orthorhombic PdRb$_{2}$Cl$_{3}$I [Amm2], neutral chlorine vacancy ($\mathrm{V_{Cl}}$) (site 1 of 2), 28-atom cell, μ$_{i}$ = μ$_{i}$(pure element) | DFT (LDA) (remark: doubtful: it includes the strain energy of another functional's geometry) | ΔE$_{f}$: 2.91 eV
orthorhombic RhIr$_{2}$Mo [Cmcm], rhodium-site manganese ($\mathrm{Mn_{Rh}}$), 1 out of 8 | hybrid DFT (HSE06) | energy of substitution: 1.83 eV
orthorhombic Al$_{4}$GaSe$_{7}$ [Pmn2$_{1}$], neutral aluminum on the selenium site ($\mathrm{Al_{Se}}$) (site 1 of 4), 24-atom cell, μ$_{i}$ = μ$_{i}$(pure element) | DFT (r2SCAN) | ΔE$_{f}$: 1.88 eV
tetragonal ZnBeTe$_{2}$(110) [I$\bar{4}$2d], 10.3 Å slab | hybrid DFT (HSE06) | specific surface energy: 0.35 J m⁻²
monoclinic Sn$_{2}$Hg$_{3}$CdSi$_{2}$P$_{8}$ [C2] | DFT (r2SCAN) | volume per atom: 23.4 Å³/atom
rhombohedral Al$_{6}$Pt$_{2}$W$_{3}$Nb [R3m] | DFT (r2SCAN) | density of electronic states g(E) within roughly 0.4 eV on either side of the Fermi level: 0.340 states/eV per atom | polycrystalline shear modulus in the Voigt-Reuss-Hill approximation: 128.6 GPa | aggregate Young's modulus Y (VRH): 318.8 GPa | enthalpy of mixing ΔH$_{mix}$ from the R$\bar{3}$m end members W$_{2}$PtAl$_{3}$ and Nb$_{2}$PtAl$_{3}$: -17.71 meV per atom | ν (Hill average): 0.240 | longitudinal sound velocity v$_{l}$ (polycrystalline): 5.809 km s⁻¹
PtNi2Cu3 [Cm], (010) surface, 3.9 Å film | DFT (PBEsol) | average nearest-neighbor distance: 2.417 Å | extent of the slab's atomic coordinates along the surface normal: 2.662 Å | shortest interatomic distance d$_{min}$: 2.244 Å
monoclinic MgBa$_{2}$O$_{3}$ [C2/c] | hybrid DFT (HSE06) | computed lowest direct bandgap: 5.112 eV
tetragonal Ga$_{3}$AlP$_{2}$As$_{2}$ [I4/mmm] | DFT (PBEsol) | density of electronic states g(E) within roughly 0.4 eV on either side of the Fermi level: 0.467 states/eV per atom
orthorhombic Cd$_{3}$PbSe$_{2}$TeS [Fmm2] | PET-OMat-S (machine-learned potential) | formation energy: -0.50 eV per atom
tetragonal Al$_{6}$CoRu$_{5}$ [P4/mmm], neutral cobalt on the ruthenium site ($\mathrm{Co_{Ru}}$) (site 2 of 3), 24-atom cell, μ$_{i}$ = μ$_{i}$(pure element) | MACE-MPA-0 (machine-learned potential) | ΔE$_{f}$: 0.22 eV
trigonal Bi$_{2}$K$_{2}$RbCs$_{3}$ [P3m1], rubidium-site barium ($\mathrm{Ba_{Rb}}$), 1 out of 4 | rMS-RPBEl (remark: doubtful: it includes the strain energy of another functional's geometry) | energy of substitution: -0.19 eV
monoclinic Cr$_{2}$Zr$_{3}$N$_{5}$(100) [C2/m], 17.5 Å slab | PET-OMat-S (machine-learned potential) | specific surface energy: 1.80 J m⁻²
trigonal Zn$_{6}$RhY$_{2}$(11$\bar{2}$0) [P$\bar{3}$m1], 5.6 Å slab | HSE12s | density of electronic states g(E) within roughly 0.2 eV on either side of the Fermi level: 0.510 states/eV per atom
monoclinic Ru$_{5}$MnLa$_{3}$Sb$_{6}$ [P2], well-separated dopants | DFT (r2SCAN) | density of electronic states g(E) within roughly 0.4 eV on either side of the Fermi level: 0.637 states/eV per atom | spin polarisation near the Fermi level: -8.22 % | net spin magnetic moment per cell: 6.987 μ_B | maximum local spin moment: 3.935 μ_B
monoclinic NbTiCN [C2/m], titanium-site tin ($\mathrm{Sn_{Ti}}$) (next to 5 C and 1 N), 1 out of 12 | r2SCAN+rVV10 | density of electronic states g(E) within roughly 0.4 eV on either side of the Fermi level: 0.346 states/eV per atom
YPd4Zn8 [C2/m], neutral Y-on-Pd antisite, 26-atom cell, from the pure elements | N12 (remark: doubtful: it includes the strain energy of another functional's geometry) | ΔE$_{f}$: 1.98 eV
cubic Pb$_{3}$SnPt$_{12}$ [Im$\bar{3}$m] | PET-OMAD-S (machine-learned potential) | polycrystalline shear modulus in the Voigt-Reuss-Hill approximation: 48.28 GPa | aggregate Young's modulus Y (VRH): 133.4 GPa | highest zone-center phonon frequency of the computed cell: 160.7 cm⁻¹ | enthalpy of mixing ΔH$_{mix}$ from the Pm$\bar{3}$m end members Pt$_{3}$Sn and Pt$_{3}$Pb: 0.427 meV per atom | ν (Hill average): 0.382 | longitudinal sound velocity v$_{l}$ (polycrystalline): 3.623 km s⁻¹
orthorhombic Ag$_{5}$K$_{3}$F$_{8}$ [Amm2] | hybrid DFT (HSE06) | volume per atom: 16.6 Å³/atom
rhombohedral RbCaCl$_{3}$ (rubidium calcium chloride) [R3c] | hybrid DFT (HSE06) | lattice parameter a: 7.632 Å | lattice parameter c: 18.38 Å | crystallographic density D$_{x}$: 2.492 g/cm³ | average nearest-neighbor distance: 2.847 Å | shortest interatomic distance d$_{min}$: 2.726 Å
orthorhombic HgZnCu$_{4}$Ge$_{2}$Se$_{6}$Te$_{2}$ [Amm2] | PET-OMat-S (machine-learned potential) | v$_{t}$ (polycrystal): 1.884 km s⁻¹ | θ$_{D}$^el: 216.0 K
ilmenite-type zinc metastannate, zinc-site beryllium ($\mathrm{Be_{Zn}}$), 1 out of 8 | DFT (r2SCAN) | lattice parameter a: 5.271 Å | lattice parameter c: 14.14 Å | mean dopant–neighbour distance over the 6 closest atoms: 2.279 Å | ΔV$_{atom}$/V$_{atom}$: -0.492 %
SrS2O6 [R3], sheet, 2 layers | HSE06+D3 | average nearest-neighbor distance: 1.562 Å | thickness excluding van der Waals radii: 8.586 Å | mean interlayer spacing ⟨d⟩: 5.743 Å
monoclinic In$_{3}$BiS$_{6}$ [P2$_{1}$/m] | evGW@r2SCAN | computed E$_{g}$: 2.69 eV